DFT results

Crystal, Case, Theory, Remark, "Solute binding energy at the most stable site relative to a substitutional site in bulk Ru, negative if bound [eV]"
W at the (10-13)[1-210] symmetric tilt grain boundary of hcp Ru, 1 solute atom per 0.67 nm², RPBE, the same calculation in r2SCAN missed its lab check, -0.25